Calculated properties

pristine Pt(111), Cl atom (in Cl3Si; bonded to Si; one of 3 alike) of reacted Si2Cl6 (split into Cl3Si (on Pt), Cl2Si (on Pt) and Cl (on Pt)), adsorbed at an areal density of 0.94/nm² by r2SCAN ΔSCF on r2SCAN+rVV10 geometries (remark: its lab check passed, but had no case like this; other products may be lower) => core-level Cl 2p3/2 binding energy (from the Fermi level, calibrated to one measured line) 198.73 eV
the aqueous conversion of [Ag(C3H2O4)2]³⁻ (linear, singlet, ligand bound by 2 carboxyl O) to [Ag(C3H2O4)2]³⁻ (seesaw, singlet, ligand bound by 4 carboxyl O), ligand, in any protonation state: malonate by r2SCAN-D4/SMD//B3LYP-D4 with no outer waters (remark: not checked against measurements) => standard Gibbs energy change at 25 °C 5.6 kJ/mol
amorphous In-Zn oxide (In:Zn = 1:3), Zn atom (bonded to 4 O; 2.80 Å from the defect) at an O vacancy holding one H (charge -1; as H on metal; the missing O was bonded to 2 In and 2 Zn; nearest metals Zn at 2.1 Å, In at 2.2 Å, In at 2.3 Å, Zn at 2.8 Å and Zn at 3.0 Å) by DFT (r2SCAN) (remark: not checked against measurements; a learned potential made the glass; it may ionize in a larger cell; metals trap two of the electrons, and in HSE06 such forms are almost never as stable as charge +1; without the cell's charged background, about 0.2 eV higher per unit of positive charge; with the core hole its sign may differ) => initial-state Zn 1s binding-energy shift (relative to its element's mean in the defect-free film) 0.05 eV, initial-state Zn 1s binding-energy shift (relative to the same atom without the defect) 0.12 eV
amorphous Ga-Zn oxide (Ga:Zn = 5:1), O atom (bonded to 3 Ga; 3.02 Å from the defect) at an O vacancy holding one H (charge -1; as H on metal; the missing O was bonded to 2 Ga and 1 Zn; nearest metals Ga at 1.6 Å, Ga at 1.6 Å, Zn at 2.3 Å, Ga at 2.9 Å and Ga at 3.1 Å) by DFT (r2SCAN) (remark: not checked against measurements; a learned potential made the glass; metals trap two of the electrons; without the cell's charged background, about 0.2 eV higher per unit of positive charge; with the core hole its sign may differ) => initial-state O 1s binding-energy shift (relative to its element's mean in the defect-free film) 0.62 eV, initial-state O 1s binding-energy shift (relative to the same atom without the defect) 0.10 eV
am-In₂O₃, In atom (bonded to 6 O; to 5 O without the defect; 2.54 Å from the defect) at interstitial H (charge -1; as a hydroxyl; nearest metals In at 2.4 Å, In at 2.5 Å, In at 2.7 Å, In at 2.9 Å and In at 2.9 Å) by DFT (r2SCAN) (remark: such values missed their lab check, which had only other elements; a learned potential made the glass; it may ionize in a larger cell; metals trap two of the electrons, and in HSE06 such forms are almost never as stable as charge +1; includes a lasting rearrangement of the glass) => quadrupole coupling C_Q of ¹¹⁵In 272 MHz, field-gradient asymmetry η 0.45
bare Rh(111), band of the in-plane vibration of H bonded to three Rh (the lower in wavenumber of 2 such; one mode per cell) at the reacting site before the step Et* + H* → C2H6 (earlier: C2H6 dissociates at a bond to H), 1.0 nm² cell by DFT-PBEsol (remark: not checked against measurements) => infrared intensity (per cell, field normal to the surface) 0.0 km/mol
tetragonal Al₂SbAs (space group P4̄m2), interstitial Mo, alloy with an ordered atomic arrangement by r2SCAN+rVV10 with HSE06 band edges (remark: a lower state may be missing) => zero phonon line (hole capture at charge 0) 0.84 eV, relaxation energy (hole capture at charge 0) 0.09 eV, emission width at 300 K (hole capture at charge 0) 0.16 eV
amorphous InGaZnO4 of low density (5.24 g/cm³), O atom (bonded to 1 In and 2 Zn; to 2 In and 2 Zn without the defect; 1.92 Å from the defect) at an O vacancy with one H 2.3 Å away (charge +1; as H on metal; the missing O was bonded to 1 In, 1 Ga and 1 Zn; the metals nearest to the vacant site are In at 2.1 Å, Zn at 2.4 Å, Ga at 3.3 Å, In at 3.5 Å and Zn at 3.7 Å) by DFT (r2SCAN) (remark: not checked against measurements; a learned potential made the glass; includes a lasting rearrangement of the glass; without the cell's charged background, about 0.2 eV higher per unit of positive charge; with the core hole its sign may differ) => initial-state O 1s binding-energy shift (relative to its element's mean in the defect-free film) -0.09 eV, initial-state O 1s binding-energy shift (relative to the same atom without the defect) 0.19 eV
NH₂/H-terminated GaN(101̄0) (one NH₂ on each surface Ga, one H on each surface N), band of the Ga-N stretch of NH2 bonded to Ga (one mode per cell) at the reacting site after the step N-H* + SiMe3(NMe2) → N-SiMe3* + HNMe2, 1.0 nm² supercell by DFT-PBEsol (remark: another conformer than in r2SCAN+rVV10; the product may have lower forms) => mean length of the stretching bonds 1.890 Å
bare TiC(100), ordered monolayer of the thiol C8H18S (R-SH → RS* + ½ H2, R = octyl), 3.57 molecules per nm², 1 per cell by optB88-vdW on rev-vdW-DF2 geometries (remark: this kind of calculation missed its lab check; such changes were mostly too negative; noisy by about 0.05 eV) => change in work function on coating -1.78 eV
the aqueous cleavage of the Ge-Si bond of Ge(SiH3)(OH)2-SiH3 (a cluster model of SiGe) by OH⁻, 6 further explicit waters, etchant at 1 mol/L, associative path by ωB97M-V/C-PCM//B3LYP-D4 (remark: this method missed its lab check; ωB97M-V's barriers for Ge and SiGe are far above those from measured etch rates) => Gibbs energy barrier at 25 °C (largest rise from the reactants or any minimum reached first) 64.6 kJ/mol, log10 of the Eyring rate per bond in s⁻¹ (25 °C, 1 mol/L of etchant) 1.5
(0001) face of β-Si₃N₄ bearing 6.0 NH₂ and 6.0 NH per 100 Å², reaction N-H* + SnMe(NMe2)3 → N-SnMe(NMe2)2* + HNMe2 (first ligand exchange), 1.50 nm² surface cell by RPBE//r2SCAN+rVV10 (remark: r2SCAN+rVV10 missed its lab check on barriers) => activation barrier (from the adsorbed state) 1.40 eV, transition-state energy (relative to the separated reactants) 1.74 eV, reverse barrier (from the adsorbed products) 1.37 eV, overall barrier (largest rise from any state to a later one, desorption included) 1.74 eV